DFT results

1. amorphous SiO2 with 4.1 OH per nm², band of the bend of OH bonded to Si (the 3rd highest in wavenumber of 4 such; one mode per cell) at the reacting site after the step O-H* + O-MoCl4* → (O)2MoCl3* + HCl (earlier: MoCl5 binds at O-H and loses Cl as HCl), 1.5 nm² cell: rev-vdW-DF2 (remark: such values missed their lab check in r2SCAN+rVV10; one small patch, and a learned potential made the glass; the product may have lower forms) harmonic wavenumber 834 cm-1
2. elementary step SiH2Cl2* → SiH2Cl* + Cl* at the Si/Ti-terminated (0001) surface of Ti5Si3: RPBE//rev-vdW-DF2 (remark: not checked against measurements; its magnetic state may differ from rev-vdW-DF2's; the program warned about an electronic state) reaction energy (each species adsorbed separately) -1.35 eV
3. non-crystalline Y2O3, one H2O molecule: r²SCAN+rVV10 (remark: not checked against measurements; a learned potential made the glass; for the intact gas, which may also react with the glass) solution energy at the lowest site (from the free gas, negative if bound, median over 5 cells) -1.11 eV, solution energy at the lowest site with zero-point energy (from the free gas, negative if bound, median over 5 cells) -1.00 eV
4. SiHI2 adsorbed on the Si-terminated NbSi2(10-12) surface pre-covered by 6.5 Br nm⁻², lateral cell area: 1.53 nm²: RPBE//rev-vdW-DF2 (remark: the same calculation in rev-vdW-DF2 missed its lab check on clean surfaces; the surface itself rearranges; the layer rearranges into a higher form than its reference, and a lower one may exist; an adsorbed state may be short-lived) change in adsorption energy from the clean surface (positive if weaker) 1.71 eV
5. Co substituting for Ni at the Σ3 (112)[1-10] symmetric tilt grain boundary in CsCl-type NiAl, substituting on the most compressed Ni site, one solute atom per 0.80 nm²: DFT-r2SCAN (remark: not checked against measurements) segregation energy from a substitutional site in bulk NiAl (negative if bound) -0.04 eV
6. gas-phase oxygen transfer Ir(EtCp) + N2O → IrO(EtCp) + N2: PBE0-D3(BJ)//ωB97X-D3(BJ) (remark: the same calculation in ωB97M-V missed its lab check on transition metals' reaction enthalpies; strong spin-orbit coupling is left out) reaction enthalpy at 298 K -448.7 kJ/mol
7. cubic Al (#225), nitrogen interstitial at the 60-degree dislocation with a 1/2⟨110⟩ Burgers vector, slip vector 1/2⟨110⟩ on (111), line sense along ⟨110⟩, one defect per 8.5 Å of dislocation length: DFT-PBEsol distance from N to its nearest atom (at the core) 1.88 Å, Löwdin charge of N (at the core) -0.92 e, distance of its best site from the core's centre 1.9 Å, excess Voronoi volume of its best site in the clean core 5.5 %
8. gaseous n-C4F9⁺, singlet, cation of: nonafluorobutyl radical: ωB97X-D3(BJ) shortest C-F bond length 1.242 Å, longest C-F bond length 1.392 Å, shortest C-C bond length 1.560 Å, longest C-C bond length 1.574 Å
9. the reaction Mo(NH)I* → MoNI* + H* on Mo/N-terminated β-Mo2N(001): r²SCAN+rVV10//rev-vdW-DF2 (remark: the same calculation in rev-vdW-DF2 missed its lab check; the program warned about an electronic state) activation barrier from the adsorbed reactant 1.09 eV
10. c-Si, C_Si-Zn_Si complex, charge -1, spin 1/2, about Cs symmetry, nucleus: Si with 4 Si at 2.36 to 2.38 Å, 2.37 Å from the atom with the most spin, mean of 2 alike: r²SCAN on HSE06 geometries (remark: the isotropic part lacks core polarization) isotropic ²⁹Si hyperfine coupling a -21.3 MHz, axial ²⁹Si hyperfine coupling b (A∥ = a + 2b) -5.44 MHz
11. amorphous InGaZnO4 (a-InGaZnO4), Ga atom (bonded to 5 O and 1 H; to 6 O without the defect; 2.07 Å from the defect) at an O vacancy holding one H (charge -1; as H on metal; the missing O was bonded to 2 In, 1 Ga and 1 Zn; nearest metals Zn at 1.6 Å, Ga at 2.2 Å, In at 2.4 Å, Ga at 3.1 Å and In at 3.3 Å): LAK on r²SCAN geometries (remark: such values missed their lab check; a learned potential made the glass; metals trap two of the electrons, and in HSE06 such forms are almost never as stable as charge +1) quadrupole coupling C_Q of ⁷¹Ga 19.6 MHz
12. amorphous Al2O3 with 7.2 F per nm², surface Al atom (bonded to F and 3 O, and to 2 F of the adsorbate; 3.4 Å below the adsorbate-free surface's top heavy atom) beside intact adsorbed WF6, coverage 0.90 per nm²: r²SCAN on r²SCAN+rVV10 geometries (remark: one small patch, and a learned potential made the glass; the surface is metastable, as it has a lower form; a bond of the surface opens) Bader charge of Al (ground state) 2.53 e, Bader charge of Al (with the core hole, counting its charge) 3.04 e
13. oxygen-deficient tetragonal Hf0.25Zr0.75O2 (P42/nmc), 6.25% of O sites vacant with no charge compensation, zero stress, one Zr24Hf8O60 special quasirandom structure (SQS): HSE06 on r²SCAN+rVV10 geometries (remark: not checked against measurements) theoretical band gap (counting any defect levels) 1.50 eV
14. polar orthorhombic (Pca21) ZrO2 with Ti on 6.25% of the cation sites, (001) film at +2% biaxial strain, one quasi-random Zr30Ti2O64 cell, uniform polarization reversal through the tetragonal structure: r²SCAN+rVV10 (remark: not checked against measurements; the tetragonal structure is no minimum here, so the path may pass by others) energy of the reversed state relative to the start, with the dopants left in place 3.6 meV per formula unit, spontaneous polarization (half the charge switched along c) 41.7 μC/cm²
15. Ge(111) with a chemisorbed hydrogen overlayer, band of the wag of AsH2 bonded to Ge (one mode per cell) at the reacting site after the step AsH3(g) + H* → AsH2* + H2(g) (at a surface Ge atom), A_cell = 1.2 nm²: rev-vdW-DF2 (remark: the product may have lower forms) harmonic wavenumber 564 cm-1
16. a-HfO2 slab with 6.7 surface OH per nm², reaction HfCl4 → HfCl3* + Cl* at a full inhibitor layer of trimethoxy(propyl)silane (bound by Si(nPr)(OMe)3 + H* → SiC5H13O2* + CH4O; 2.5 per nm²), supercell area 1.19 nm², p_gas = 10 Pa: transition-state theory on rev-vdW-DF2//r²SCAN+rVV10 (remark: not checked against measurements; from a constrained structure, not a true saddle; one patch of a glass that a learned potential made; the top may be a constrained point on the way into the layer; with estimated vibrations) Arrhenius activation energy of the reaction from the adsorbed state (250 °C) 0.70 eV, log10 of the rate constant of the reaction from the adsorbed state in s⁻¹ (250 °C) 6.7, log10 of the forward rate per site in s⁻¹, ignoring the reverse reaction (250 °C) 0.8
17. gaseous Ir(dmae)2, name: bis(2-dimethylaminoethoxo)iridium: PBE0-D3(BJ)//ωB97X-D3(BJ) (remark: not checked against measurements; more diffuse functions might bind the anion more; the ion is at best metastable) adiabatic electron affinity -0.16 eV, anion vertical detachment energy 0.12 eV
18. clean Cu(111) surface versus an a-HfO2 surface with 6.7 OH groups per nm², initial uptake of HfCl4 after the inhibitor bis(dimethylamino)dimethylsilane (100 Pa; a layer with a one-molecule gap in each cell wherever it stays), 10 Pa precursor partial pressure: transition-state theory on optB88-vdW//r²SCAN+rVV10 (no better than guessing on published processes) (remark: r2SCAN+rVV10 missed its lab check on sticking probabilities; first steps on ideal surfaces, not a film's selectivity; one patch of a glass that a learned potential made; the limits are for a further step that takes 1 s or no time; this approach missed its lab check on selectivity; uptake on HfO2 may be too high) lower limit of log10 of the uptake rate on Cu(111) over that on HfO2 (150 °C) -8.1, lower limit of log10 of the uptake rate on Cu(111) over that on HfO2 (250 °C) -9.6, lower limit of log10 of the uptake rate on Cu(111) over that on HfO2 (350 °C) -10.6, upper limit of log10 of the uptake rate on Cu(111) over that on HfO2 (150 °C) 0.0, upper limit of log10 of the uptake rate on Cu(111) over that on HfO2 (250 °C) 0.0, upper limit of log10 of the uptake rate on Cu(111) over that on HfO2 (350 °C) 0.0
19. 4H-SiC (P63mc), Ti on Si's site next to a vacancy of C, 4H polytype, charge +1, spin 1/2, on the hexagonal site of C and the quasi-cubic site of Si, about Cs symmetry, nucleus: Si with 4 C at 1.88 to 1.93 Å, 4.79 Å from the atom with the most spin: r²SCAN on HSE06 geometries net spin on the atom (in its Voronoi cell) 0.019 electrons
20. bare (101)-oriented anatase TiO2 surface, etch step Br2(g) → Br (on 1 O) + Br (on 1 Ti) (Br2 breaking its Br-Br bond), 1.16 nm² slab model: RPBE//r²SCAN+rVV10 (remark: not checked against measurements) adsorption energy before reaction (negative if bound) 0.14 eV, reaction energy (from the separated reactants to the product) 1.13 eV
21. process SiFClBr2(g) + e⁻ → SiFBr2(g) + Cl⁺(g) + 2e⁻: B2GP-PLYP-D3(BJ)//ωB97X-D3(BJ) (remark: not checked against measurements) thermochemical threshold energy at 0 K 17.49 eV
22. the gas-phase protolysis NbF5 + HCl → NbClF4 + HF: PW6B95-D3(BJ)//ωB97X-D3(BJ) (remark: the same calculation in ωB97M-V missed its lab check on transition metals' reaction enthalpies) reaction enthalpy at 298 K 26.0 kJ/mol
23. molybdenite (MoS2) (#194), Cl_S center: r²SCAN+rVV10 with HSE06 band edges (remark: this method missed its lab check) highest stable charge 1 e
24. single Cu atom adsorbed at a close-packed step of W(110): r²SCAN+rVV10 (remark: this method missed its lab check on barriers; the slab's magnetism may be an artefact) hopping barrier on the upper terrace 0.317 eV, hopping barrier along the step's foot 0.406 eV, barrier for descending the step by a hop, from its upper edge 0.518 eV, Ehrlich-Schwoebel barrier by a hop (descent saddle less terrace saddle) 0.302 eV